DFT results

optB86b-vdW gives Ca$_{4}$MgNbO$_{6}$ (C2/m, no. 12) (remark: doubtful: it includes the strain energy of another functional's geometry) an enthalpy of mixing ΔH$_{mix}$ from the C2/m end members Mg$_{5}$NbO$_{6}$ and Ca$_{5}$NbO$_{6}$ of 25.80 meV/atom.